Crystal  Method  Longest intra-adsorbate C-F bond length [angstrom]
Si(CH3)3(OC(CF3)(CHC(CF3)(O))) adsorbed on Cu(111)  rev-vdW-DF2  1.37